DFT results

When GeS (orthorhombic, Pnma) is measured, the band gap is 1.8 eV. Within HSE06, GeS in P42/n is found to have a theoretical energy gap of 1.6 eV.

Within r2SCANh, Cs3GaSe3 in C2/m, no. 12 is found to have a theoretical energy gap of 3.2 eV.

Fe7Rh2Ga in P4/mmm was studied in r2SCAN, where its theoretical energy gap equals 0.0 eV.

Within HSE06, Gd2TiO5 in Pnma is found to have a theoretical energy gap of 5.2 eV.

Within HSE06, NbSbO5 in Cc, no. 9 is found to have a theoretical energy gap of 4.2 eV.

Within r2SCAN, Sc2Mo3O12 in Ia-3d is found to have a theoretical energy gap of 4.0 eV.

Ba8Ru7O24 in P-3m1 was studied in HSE06, where its theoretical energy gap equals 1.6 eV.

Within PBE0, calcium ferrite-type CaAl2O4 in Pnma is found to have a theoretical energy gap of 7.5 eV.

Within HSE06, Ba2Mg2Bi3 in C2/m, no. 12 is found to have a theoretical energy gap of 0.5 eV.

NbFeAs4 in Cm, no. 8 was studied in r2SCAN, where its theoretical energy gap equals 0.0 eV.

Rb2ZnSiH6 in R-3m, no. 166 was studied in HSE06, where its theoretical energy gap equals 4.3 eV.

Within HSE06, Sr9B8O2N12S5 in C2, no. 5 is found to have a theoretical energy gap of 1.7 eV.